When Na$_2$AgAuS$_2$ (P$\bar{6}$m2, no. 187) is calculated with MACE-MPA-0 (machine-learned potential) (remark: doubtful: the cell is unstable against strain in DFT), the elastic constant C44 is 8.60 GPa and the Poisson's ratio (Hill average) is 0.433. We ran SevenNet-l3i5 (machine-learned potential) on AgZrPd$_2$ (P4/mmm, no. 123) and found that its elastic constant C44 is 32.91 GPa and its Poisson's ratio (Hill average) is 0.420. When Ba$_3$La$_2$Y$_2$O$_9$ (R3, no. 146) is calculated with MACE-MPA-0 (machine-learned potential), the elastic constant C44 is 28.48 GPa, the highest zone-centre vibration of the computed cell is 592.2 cm⁻¹, the energy of mixing from Ba3Y4O9 and Ba3La4O9 in the R3 structure is -5.913 meV/atom, the Poisson's ratio (Hill average) is 0.320, the longitudinal speed of sound in a polycrystal is 5.070 km/s and the transverse speed of sound in a polycrystal is 2.611 km/s. We ran MACE-MPA-0 (machine-learned potential) on Al$_5$As$_3$Bi$_2$ (R3m, no. 160) and found that its elastic constant C44 is 20.23 GPa, its Poisson's ratio (Hill average) is 0.325, its longitudinal speed of sound in a polycrystal is 4.222 km/s, its transverse speed of sound in a polycrystal is 2.150 km/s and its elastic Debye temperature is 239.8 K. We ran MACE-MPA-0 (machine-learned potential) on Ti$_7$VC$_4$ (R3m, no. 160) and found that its elastic constant C44 is 47.61 GPa, its Poisson's ratio (Hill average) is 0.304, its longitudinal speed of sound in a polycrystal is 6.859 km/s, its transverse speed of sound in a polycrystal is 3.638 km/s and its elastic Debye temperature is 514.2 K. When W$_5$Ru$_3$ (P$\bar{4}$m2, no. 115) is calculated with PBEsol, the elastic constant C44 is 89.92 GPa, the Poisson's ratio (Hill average) is 0.334, the longitudinal speed of sound in a polycrystal is 5.359 km/s, the transverse speed of sound in a polycrystal is 2.676 km/s and the elastic Debye temperature is 362.6 K. When ScRhGa$_5$ (P4/mmm, no. 123) is calculated with PET-OMat-S (machine-learned potential), the elastic constant C44 is 46.22 GPa, the Poisson's ratio (Hill average) is 0.304, the longitudinal speed of sound in a polycrystal is 4.581 km/s, the transverse speed of sound in a polycrystal is 2.432 km/s and the elastic Debye temperature is 312.3 K. When ScRuNiGa (F$\bar{4}$3m, no. 216) is calculated with GAM, the elastic constant C44 is 97.46 GPa, the Poisson's ratio (Hill average) is 0.259, the longitudinal speed of sound in a polycrystal is 5.658 km/s, the transverse speed of sound in a polycrystal is 3.227 km/s and the elastic Debye temperature is 436.7 K. We ran SevenNet-l3i5 (machine-learned potential) on EuFeGe$_3$ (I4mm, no. 107) and found that its elastic constant C44 is 22.99 GPa, its Poisson's ratio (Hill average) is 0.365, its longitudinal speed of sound in a polycrystal is 4.011 km/s, its transverse speed of sound in a polycrystal is 1.852 km/s and its elastic Debye temperature is 233.8 K. When Cs$_2$RhClBr$_5$ (I4mm, no. 107) is calculated with PET-OMat-S (machine-learned potential), the elastic constant C44 is 5.87 GPa, the Poisson's ratio (Hill average) is 0.278, the longitudinal speed of sound in a polycrystal is 1.922 km/s, the transverse speed of sound in a polycrystal is 1.065 km/s and the elastic Debye temperature is 107.1 K. We ran PET-MAD-S 1.6 (machine-learned potential) on Cu$_2$Zn$_3$ (R$\bar{3}$m, no. 166) and found that its elastic constant C44 is 32.87 GPa, its Poisson's ratio (Hill average) is 0.362, its longitudinal speed of sound in a polycrystal is 4.285 km/s, its transverse speed of sound in a polycrystal is 1.990 km/s and its elastic Debye temperature is 286.0 K. When Pt$_8$Ga (I4/mmm, no. 139) is calculated with PET-OMat-S (machine-learned potential), the elastic constant C44 is 67.87 GPa, the Poisson's ratio (Hill average) is 0.407, the longitudinal speed of sound in a polycrystal is 3.854 km/s, the transverse speed of sound in a polycrystal is 1.527 km/s and the elastic Debye temperature is 206.8 K. When La4Zn2O (I4/mmm) is calculated with MACE-MPA-0 (machine-learned potential), the elastic constant C44 is 19.34 GPa, the Poisson's ratio (Hill average) is 0.320, the longitudinal speed of sound in a polycrystal is 3.777 km/s, the transverse speed of sound in a polycrystal is 1.945 km/s and the elastic Debye temperature is 216.5 K. When AgSO4 (I-4) is calculated with MACE-MPA-0 (machine-learned potential) (remark: doubtful: it relaxed to a cell whose proportions differ from the given one's by over 8%), the elastic constant C44 is 11.81 GPa, the Poisson's ratio (Hill average) is 0.209, the longitudinal speed of sound in a polycrystal is 2.967 km/s, the transverse speed of sound in a polycrystal is 1.799 km/s and the elastic Debye temperature is 236.2 K. When K$_2$PbF$_2$Cl$_2$ (I4/mmm, no. 139) is calculated with SevenNet-l3i5 (machine-learned potential), the elastic constant C44 is 5.98 GPa, the Poisson's ratio (Hill average) is 0.300, the longitudinal speed of sound in a polycrystal is 3.351 km/s, the transverse speed of sound in a polycrystal is 1.790 km/s and the elastic Debye temperature is 196.4 K. We ran PET-OMAD-S+D3(BJ) (machine-learned potential) on Y2Sc2AlN5 (R3m) and found that its elastic constant C44 is 138.9 GPa, its Poisson's ratio (Hill average) is 0.218, its longitudinal speed of sound in a polycrystal is 8.466 km/s, its transverse speed of sound in a polycrystal is 5.082 km/s and its elastic Debye temperature is 741.0 K. We ran MACE-MPA-0 (machine-learned potential) on Mg$_5$HgO$_6$ (P4/mmm, no. 123) and found that its elastic constant C44 is 68.47 GPa, its Poisson's ratio (Hill average) is 0.259, its longitudinal speed of sound in a polycrystal is 6.271 km/s, its transverse speed of sound in a polycrystal is 3.574 km/s and its elastic Debye temperature is 533.9 K. We ran PET-MAD-S 1.6 (machine-learned potential) on Ti$_3$Ru$_2$In$_3$ (P$\bar{6}$2m, no. 189) and found that its elastic constant C44 is 50.11 GPa, its Poisson's ratio (Hill average) is 0.302, its longitudinal speed of sound in a polycrystal is 4.977 km/s, its transverse speed of sound in a polycrystal is 2.649 km/s and its elastic Debye temperature is 338.8 K. When TlPbTeI (R3m) is calculated with PET-OMAD-S (machine-learned potential), the elastic constant C44 is 15.39 GPa, the Poisson's ratio (Hill average) is 0.337, the longitudinal speed of sound in a polycrystal is 2.321 km/s, the transverse speed of sound in a polycrystal is 1.152 km/s and the elastic Debye temperature is 115.5 K. We ran MACE-MPA-0 (machine-learned potential) on SrGdAu2Ga2 (P-3m1) and found that its elastic constant C44 is 24.63 GPa, its Poisson's ratio (Hill average) is 0.274, its longitudinal speed of sound in a polycrystal is 3.170 km/s, its transverse speed of sound in a polycrystal is 1.768 km/s and its elastic Debye temperature is 203.8 K. When Pb$_4$SnTe$_5$ (I4/mmm, no. 139) is calculated with MACE-MPA-0 (machine-learned potential), the elastic constant C44 is 12.34 GPa, the Poisson's ratio (Hill average) is 0.273, the longitudinal speed of sound in a polycrystal is 2.945 km/s, the transverse speed of sound in a polycrystal is 1.645 km/s and the elastic Debye temperature is 166.9 K. When Ag$_3$TeSe$_3$Br (R3m, no. 160) is calculated with PET-OMat-S (machine-learned potential), the elastic constant C44 is 8.53 GPa, the Poisson's ratio (Hill average) is 0.340, the longitudinal speed of sound in a polycrystal is 2.852 km/s, the transverse speed of sound in a polycrystal is 1.405 km/s and the elastic Debye temperature is 151.9 K. When MoCo5 (P-62m) is calculated with PET-OMat-S (machine-learned potential), the elastic constant C44 is 90.43 GPa, the Poisson's ratio (Hill average) is 0.265, the longitudinal speed of sound in a polycrystal is 5.786 km/s, the transverse speed of sound in a polycrystal is 3.270 km/s and the elastic Debye temperature is 483.1 K. When Mo$_4$Pt (R$\bar{3}$m, no. 166) is calculated with PET-MAD-S 1.6 (machine-learned potential), the elastic constant C44 is 71.48 GPa, the Poisson's ratio (Hill average) is 0.343, the longitudinal speed of sound in a polycrystal is 5.124 km/s, the transverse speed of sound in a polycrystal is 2.505 km/s and the elastic Debye temperature is 334.8 K. We ran PET-OMAD-S (machine-learned potential) on Sc$_2$NbB$_6$ (P6/mmm, no. 191) and found that its elastic constant C44 is 208.2 GPa, its Poisson's ratio (Hill average) is 0.124, its longitudinal speed of sound in a polycrystal is 9.864 km/s, its transverse speed of sound in a polycrystal is 6.462 km/s and its elastic Debye temperature is 997.8 K. We ran r2SCAN on FeCoAl$_2$ (Fm$\bar{3}$m, no. 225) and found that its elastic constant C44 is 160.0 GPa, its Poisson's ratio (Hill average) is 0.211, its longitudinal speed of sound in a polycrystal is 7.930 km/s, its transverse speed of sound in a polycrystal is 4.798 km/s and its elastic Debye temperature is 702.7 K. We ran PBEsol on ScPdAgZn (F$\bar{4}$3m, no. 216) and found that its elastic constant C44 is 50.93 GPa, its Drude plasma energy (mean over directions) is 5.906 eV, its resistivity times mean free path, ρλ (mean over directions) is 9.335 10⁻¹⁶ Ω m², its Poisson's ratio (Hill average) is 0.391, its longitudinal speed of sound in a polycrystal is 4.360 km/s and its transverse speed of sound in a polycrystal is 1.848 km/s. We ran MACE-MPA-0 (machine-learned potential) on GaPbIO$_6$ (P312, no. 149) and found that its elastic constant C44 is 35.91 GPa, its Poisson's ratio (Hill average) is 0.288, its longitudinal speed of sound in a polycrystal is 4.650 km/s, its transverse speed of sound in a polycrystal is 2.538 km/s and its elastic Debye temperature is 344.9 K. When Y$_4$PdZn (P4/mmm, no. 123) is calculated with SevenNet-0 (machine-learned potential), the elastic constant C44 is 13.07 GPa, the Poisson's ratio (Hill average) is 0.382, the longitudinal speed of sound in a polycrystal is 3.634 km/s, the transverse speed of sound in a polycrystal is 1.587 km/s and the elastic Debye temperature is 179.9 K. When La$_2$AgGa$_3$ (P3m1, no. 156) is calculated with PET-OMAD-S (machine-learned potential), the elastic constant C44 is 38.07 GPa, the Poisson's ratio (Hill average) is 0.298, the longitudinal speed of sound in a polycrystal is 3.739 km/s, the transverse speed of sound in a polycrystal is 2.007 km/s and the elastic Debye temperature is 235.4 K. We ran PET-OMat-S (machine-learned potential) on Nb$_2$AuC (P6$_3$/mmc, no. 194) and found that its elastic constant C44 is 64.01 GPa, its Poisson's ratio (Hill average) is 0.331, its longitudinal speed of sound in a polycrystal is 4.963 km/s, its transverse speed of sound in a polycrystal is 2.496 km/s and its elastic Debye temperature is 335.8 K. When Mg$_3$Y$_3$ZnSi$_2$ (P$\bar{6}$2m, no. 189) is calculated with PET-OMat-S (machine-learned potential), the elastic constant C44 is 64.15 GPa, the Poisson's ratio (Hill average) is 0.232, the longitudinal speed of sound in a polycrystal is 5.680 km/s, the transverse speed of sound in a polycrystal is 3.355 km/s and the elastic Debye temperature is 396.9 K.